[vdW-DF3-opt2] K3VTe4 (I-43m): hole mass (harmonic mean over directions) = 0.521 m_e
[PBEsol+DMFT] CrAg5 (Cmmm, orthorhombic): largest lasting moment of a d shell in the paramagnet = 4.563 μB, largest instantaneous moment of a d shell = 4.613 μB
[LDA (VWN)] Mo3Mn5 (P4/mmm, tetragonal): net magnetic moment = 0.57 μB per atom
[r2SCAN] HfCoGe (Pnma, orthorhombic), +4.5% biaxial strain in the (010) plane: calculated band gap = 0.00 eV
[PBEsol+DMFT] MnPd5Si (P4/mmm, tetragonal), +2.4% biaxial strain in the (001) plane: largest lasting moment of a d shell in the paramagnet = 4.155 μB, largest instantaneous moment of a d shell = 4.230 μB
[AM05] Ga2Te5 (I4/m): mean electron effective mass = 0.16 electron masses
[PBEsol] Zn2Hg2SSe2Te (Amm2): volume = 26.0 Å³ per atom
[r2SCAN] Li6UO6 (R-3m, rhombohedral) (remark: without LO-TO splitting): highest zone-center phonon frequency = 719 cm⁻¹
[MS1] Zr2Nb2CN (P3m1, trigonal), on the lattice of Ta2Nb2CN: density of states within about 0.2 eV of the Fermi level = 0.537 states/eV per atom
[BEEF-vdW] hcp Al (P63/mmc, hexagonal), +1.8% shear strain between [0001] and [11-20] (remark: doubtful: the k-mesh, or the interpolation on it, may be too coarse): energy relative to the unstrained cell = 0.286 meV/atom, shear stress = 0.260 GPa
[r2SCAN+rVV10] Mo2TaS6 (C2/m, monoclinic): formation energy = -1.03 eV per atom
[HSE06] In2TeSe (Fmmm, orthorhombic): calculated band gap = 0.37 eV
[HSE06] ScY2Ga2N5 (Imm2, orthorhombic), on the lattice of ScIn2Ga2N5: calculated smallest direct gap = 2.819 eV
[r2SCAN] YBa2Ag3O6 (P4/mmm, tetragonal), at 12 GPa: volume = 15.3 Å³ per atom
[HISS] BeSe (P63/mmc, hexagonal), at 4 GPa: calculated smallest direct gap = 3.799 eV, hole mass (harmonic mean over directions) = 0.370 m_e [measured: BeSe (zincblende, F-43m) at ambient pressure: smallest direct gap 5.5 eV (direct gap at zone centre)]
[HISS] CS2 (Pbcn), at 1.5 GPa: mean electron effective mass = 1.03 electron masses
[r2SCAN+D4] C10H12Sb2O4 (P-1, triclinic): mean electron effective mass = 1.56 electron masses
[rev-vdW-DF2] cinnabar (HgS) (P3221): hole mass (harmonic mean over directions) = 1.156 m_e
[HSE06] AgIn2Bi (R3m, rhombohedral): density of states within about 0.2 eV of the Fermi level = 0.296 states/eV per atom, mean Fermi velocity = 11.44 10⁵ m/s
[optB88-vdW] K2CN2 (C2/m): calculated smallest direct gap = 3.360 eV
[EAM (force field)] Al2AgCu4 (R3m) (remark: without LO-TO splitting): highest zone-center phonon frequency = 273 cm⁻¹
[PBEsol] HfSnO4 (Pmn21, orthorhombic), +1% uniaxial strain along [001]: energy relative to the unstrained cell = 0.451 meV/atom, uniaxial stress, positive in tension = 1.218 GPa
[HSE06] VSeSN3Cl2 (P-1, triclinic): calculated band gap = 1.66 eV
[PBEsol] Sc2InGaN4 (Amm2): volume = 13.8 Å³ per atom
[PBEsol] MnFeCo3Ni3 (Cccm), +1% biaxial strain in the (001) plane: volume = 10.7 Å³ per atom
[r2SCAN] PtAu3Pd3Al (C2/c, monoclinic): elastic Debye temperature = 229.4 K
[rMS-RPBEl] GdAgOTe (P4/nmm, tetragonal): calculated band gap = 1.35 eV
[r2SCAN] ScTa6Nb2 (P-3m1, trigonal): volume = 18.6 Å³ per atom
[r2SCAN] ZrWV2C4 (C2/m, monoclinic): bulk modulus = 284 GPa
[r2SCAN] Ta3Mo5 (Imm2, orthorhombic), at 2 GPa: calculated band gap = 0.00 eV
[PET-OMat-S (machine-learned potential)] NiAu2In2 (P-3m1, trigonal): elastic constant C11 = 97.21 GPa, elastic constant C12 = 99.14 GPa, elastic constant C13 = 58.62 GPa, elastic constant C33 = 122.3 GPa, elastic constant C44 = 21.99 GPa
[HSE06] Mg5BeNiO8 (Immm, orthorhombic): lattice constant a = 5.648 Å, lattice constant b = 5.841 Å, lattice constant c = 8.288 Å, density = 3.853 g/cm³, mean distance to the nearest neighbour = 1.947 Å